crystal  system  functional  remark  result
interstitial F in a stack of amorphous Ta2O5 between TiN(001) electrodes with 5.2 more O per nm²  2.0 Å from the electrode's outer plane at interface 1, 8.6×10¹³ per cm²  PBEsol  one site in one model; not checked against measurements  formation energy at the electrode's Fermi level (against F2 molecules) -2.51 eV
Mg replacing Hf in the TiN(001) / a-HfO2 / TiN(001) stack  mixed N/O site (1 N, 5 O), 2.4 Å from the electrode's outermost plane at interface 1, 8.6×10¹³ cm⁻²  HSE06  one site in one model; a hybrid's energy for a metal is a doubtful reference; not checked against measurements  formation energy at the electrode's Fermi level (against hcp Mg and hcp Hf) 0.71 eV
Si_Hf in the TaC(001)/m-HfO2(001)/TaC(001) stack  3.2 Å from the electrode's outer plane at interface 1, in the monoclinic HfO2, at a site bonded to 1 C + 5 O, 7.5×10¹³ per cm²  LAK  one site in one model; the defect moves or rebonds away from this site; includes another atom's leaving its site; includes a wider rearrangement of the stack; its own relaxation would lower it; far spins add noise; not checked against measurements  formation energy at the electrode's Fermi level (against Si and hcp Hf) 1.70 eV